DFT results

When the bcc K (111) surface (12.1 Å thick layer) is calculated with MACE-MPA-0 (machine-learned potential), the E$_{surf}$ is 0.1 J m-2. In experiments on K (Im-3m), the mean surface energy is 0.12 J/m².

When the Ag$_{2}$Tl$_{2}$AsCl (100) surface [Pmn2$_{1}$] (4.6 Å thick layer) is calculated with GGA-PBEsol, the electron affinity χ is 3.4 eV.

We ran DFT-LDA on the Ru (001) surface [Fm$\bar{3}$m] (13.2 Å thick layer) and found that its average DOS within approximately ±0.2 eV of the Fermi level is 1.332 states/eV per atom.

When an isolated sheet of ordered Sn$_{0.75}$Si$_{0.25}$S$_{2}$ is calculated with GGA-PBEsol, the electron affinity χ is 5.4 eV.

When Hf$_{2}$TiSe$_{6}$ [C2/m] is calculated with PBE+D3(BJ), the heat of formation is -1.2 eV atom⁻¹.

We ran DFT-LDA on ordered GeS$_{0.25}$Se$_{0.75}$ [Pmc2$_{1}$] and found that its electron effective mass is 0.19 m_e.

When an isolated sheet of MnPSe$_{3}$ [R$\bar{3}$] (2 layers thick) is calculated with r²SCAN+rVV10 (remark: not the ground state), the electron affinity χ is 5.0 eV.

When ordered InP$_{0.6}$Sb$_{0.4}$ [Imm2] is calculated with GGA-PBEsol, the calculated VBM–CBM gap is 0.0 eV.

When the ordered Zr$_{0.2}$Ti$_{0.8}$N (001) surface [Immm] (15.3 Å thick layer) is calculated with PET-MAD-S 1.6 (machine-learned potential), the E$_{surf}$ is 3.0 J m-2.

When EuGe2-type CaSi$_{2}$ is calculated with GGA-PBEsol, the average DOS within approximately ±0.2 eV of the Fermi level is 0.198 states/eV per atom and the average Fermi velocity is 6.478 10⁵ m/s.

We ran DFT-LDA on a sheet of In2SeS (remark: doubtful) and found that its electron affinity χ is 4.7 eV.

We ran optB88-vdW on the ScAg$_{2}$ (001) surface [I4/mmm] (17.9 Å thick layer) and found that its E$_{surf}$ is 1.6 J m-2.

We ran GGA-PBEsol on NbWTe4 [P-6m2] and found that its average DOS within approximately ±0.4 eV of the Fermi level is 0.472 states/eV per atom.

When the ordered Al$_{0.25}$Ga$_{0.75}$As (010) surface [Cm] (9.9 Å thick layer) is calculated with GGA-PBEsol, the electron affinity χ is 3.8 eV.

We ran MS2 on a neutral Ga vacancy (site 4 of 4) in Ga2AlN3 [Cm] (24-atom cell) and found that its total spin moment per cell is 3 Bohr magnetons and its maximum spin magnetic moment on a single atom is 0.258 Bohr magnetons.

We ran GGA-PBEsol on ordered Ga$_{0.8}$Al$_{0.2}$P$_{0.2}$As$_{0.8}$ [Imm2] and found that its electron effective mass is 0.06 m_e.